r²SCAN shifted to the HSE06 gap gives PbCdB2O6 in R-3, #148 a photon energy hν at the 1 per micron onset of direct absorption of 3.53 eV, a calculated optical absorption onset relative to Eg of 0.71 eV, a photon energy hν at the 10 per micron onset of direct absorption of 4.14 eV, an α_direct at λ = 589 nm of 0.00 per μm and a theoretical maximum power conversion efficiency of a 0.5 μm thick solar cell from direct absorption of 0.9 %.
r2SCAN meta-GGA gives GaCo3Tb3 in Cmcm, #63 a number of electrons in occupied 5d states per Tb atom of 2.2, a barycentre of the filled part of the Tb 5d band referenced to the Fermi energy of -2.00 eV, a number of electrons in occupied 3d states per Co atom of 7.8, a barycentre of the filled part of the Co 3d band referenced to the Fermi energy of -2.06 eV, a number of electrons in occupied 4s states per Ga atom of 1.2 and a barycentre of the filled part of the Ga 4s band referenced to the Fermi energy of -6.96 eV.